First-principles data

| compound | symmetry | case | method | result |
|---|---|---|---|---|
| (110) AgSe surface | F-43m | 19.0 Å thick film | DFT-PBE | work function 5.76 eV |
| IrPdGe | P4/nmm | Al substituting for Ge, 1 in 8 | DFT (r2SCAN) | substitution energy -0.58 eV |